First-principles data

| Crystal | Symmetry | Case | Method | Remark | Result |
|---|---|---|---|---|---|
| LaNi2Ge | Cmcm | +1.6% biaxial strain in the (001) plane | HSE06 | - | density of electronic states g(E) within roughly 0.2 eV on either side of the Fermi level 0.511 states/eV per atom |
| Ta3Cr5 | P4/mmm | - | LDA | - | density of electronic states g(E) within roughly 0.2 eV on either side of the Fermi level 0.613 states/eV per atom |
| AlRu4Nb3 | R-3m, rhombohedral | - | WC | doubtful: the average over energy may be far from the value at the Fermi level itself, and can even change the other way | density of electronic states g(E) within roughly 0.2 eV on either side of the Fermi level 0.912 states/eV per atom |
| GaNi5As | P4/mmm, tetragonal | - | OFR2 | - | density of electronic states g(E) within roughly 0.2 eV on either side of the Fermi level 0.228 states/eV per atom |
| Nb4Ti | C2/m, monoclinic | +1.6% axial strain in the [100] direction | vdW-DF-cx | - | density of electronic states g(E) within roughly 0.2 eV on either side of the Fermi level 1.438 states/eV per atom |
| NiPd5Ge4 | Pm, monoclinic | -0.75% axial strain in the [100] direction | r²SCAN | - | density of electronic states g(E) within roughly 0.2 eV on either side of the Fermi level 0.190 states/eV per atom; E(ε) − E(0) 0.118 meV per atom; tension-positive uniaxial stress -0.508 GPa |
| Ru3Ni2 | R-3m | - | PBEsol | - | density of electronic states g(E) within roughly 0.2 eV on either side of the Fermi level 1.390 states/eV per atom; spin polarization near the Fermi level -22.82 %; maximum local spin moment 0.364 μ_B |
| PdGe | F-43m, cubic | - | r²SCAN | - | density of electronic states g(E) within roughly 0.2 eV on either side of the Fermi level 0.450 states/eV per atom; avg. Fermi velocity v_F 9.511 10⁵ m/s; energy relative to the Pnma phase 467.4 meV per atom |
| Sn3Co2Y3 | C2/m, monoclinic | -1.5% (001) biaxial strain | r²SCAN | - | density of electronic states g(E) within roughly 0.2 eV on either side of the Fermi level 0.604 states/eV per atom; E(ε) − E(0) 5.750 meV per atom; average in-plane stress (σ_xx + σ_yy)/2 (tensile > 0) -2.736 GPa |
| Ni2RhCo3 | P3m1, trigonal | - | N12 | - | density of electronic states g(E) within roughly 0.2 eV on either side of the Fermi level 1.346 states/eV per atom; spin polarization near the Fermi level -46.60 %; maximum local spin moment 1.668 μ_B |
| Pt2Si | I4/mmm | - | SCAN+rVV10 | - | density of electronic states g(E) within roughly 0.2 eV on either side of the Fermi level 0.238 states/eV per atom; avg. Fermi velocity v_F 10.54 10⁵ m/s |
| anti-CdI2-type Ti2O | P-3m1, trigonal | uniaxially strained by -3% along [1-100], zero transverse strain | r²SCAN | - | density of electronic states g(E) within roughly 0.2 eV on either side of the Fermi level 0.323 states/eV per atom; avg. Fermi velocity v_F 4.162 10⁵ m/s; E(ε) − E(0) 13.78 meV per atom; tension-positive uniaxial stress -11.92 GPa |
| PdSi2 | C2/m | - | LAK | - | density of electronic states g(E) within roughly 0.2 eV on either side of the Fermi level 0.244 states/eV per atom |
| Co5Zr | F-43m, cubic | - | HSE06 | doubtful: the run may have ended in a false, metastable or unconverged electronic or spin state | density of electronic states g(E) within roughly 0.2 eV on either side of the Fermi level 0.663 states/eV per atom; spin polarization near the Fermi level -38.69 %; maximum local spin moment 1.932 μ_B |
| InB4N3P2 | R3m, rhombohedral | - | WC | - | density of electronic states g(E) within roughly 0.2 eV on either side of the Fermi level 0.083 states/eV per atom |
| PtFeMnTi | Pmmm, orthorhombic | -1.2% axial strain in the [001] direction | PBEsol | - | density of electronic states g(E) within roughly 0.2 eV on either side of the Fermi level 0.887 states/eV per atom; avg. Fermi velocity v_F 2.599 10⁵ m/s; spin polarization near the Fermi level -22.94 %; maximum local spin moment 2.884 μ_B; E(ε) − E(0) 0.875 meV per atom; tension-positive uniaxial stress -1.139 GPa |
| B2 MnNi | Pm-3m | - | MGGAC | - | density of electronic states g(E) within roughly 0.2 eV on either side of the Fermi level 0.414 states/eV per atom; avg. Fermi velocity v_F 5.258 10⁵ m/s; spin polarization near the Fermi level -30.64 %; maximum local spin moment 3.863 μ_B |
| TaNi3CoGe | P3m1, trigonal | - | r²SCAN | - | density of electronic states g(E) within roughly 0.2 eV on either side of the Fermi level 0.679 states/eV per atom |
| ZrNbSi2Bi2 | P4mm, tetragonal | - | r²SCAN | doubtful | density of electronic states g(E) within roughly 0.2 eV on either side of the Fermi level 0.304 states/eV per atom |
| Pb5Ge2Sn3 | Imm2, orthorhombic | -1% (010) biaxial strain | r²SCAN | - | density of electronic states g(E) within roughly 0.2 eV on either side of the Fermi level 0.182 states/eV per atom; E(ε) − E(0) 1.634 meV per atom; average in-plane stress (σ_xx + σ_yy)/2 (tensile > 0) -0.626 GPa |
| Al3CuRh4 | R-3m, rhombohedral | +0.5% axial strain in the [1-100] direction | r²SCAN | - | density of electronic states g(E) within roughly 0.2 eV on either side of the Fermi level 0.347 states/eV per atom; E(ε) − E(0) 0.278 meV per atom; tension-positive uniaxial stress 1.365 GPa |
| AuPdCa | Imma, orthorhombic | lattice fixed to that of CaPdCu | HSE06 | - | density of electronic states g(E) within roughly 0.2 eV on either side of the Fermi level 0.214 states/eV per atom |
| Sn2TiS2Te2Se2 | C2/m, monoclinic | (100)-plane biaxial strain: -3%, cell clamped out of plane | HSE06+D3(BJ) | - | density of electronic states g(E) within roughly 0.2 eV on either side of the Fermi level 0.166 states/eV per atom |
| TiMoN2 | P63/mmc | - | vdW-DF-cx | - | density of electronic states g(E) within roughly 0.2 eV on either side of the Fermi level 0.433 states/eV per atom |